* LaY3Sn4 in Cm, #8: r2SCAN meta-GGA volume 28.8 Å³/atom
* CrRu2 in Pnma, #62: r2SCAN meta-GGA volume 13.0 Å³/atom